First-principles data

Compound  Space group  Case  Functional  Result
monoclinic TaHfS2Se2  C2/m, monoclinic  -  rVV10  bulk modulus 40 GPa
Pb$_{3}$Sn$_{3}$Se$_{2}$Te$_{4}$  No. 12  In dopant on a Sn site ($\mathrm{In_{Sn}}$) (site 2 of 2), 16.7% In doping  HSE  theoretical gap between filled and empty levels 0.000 eV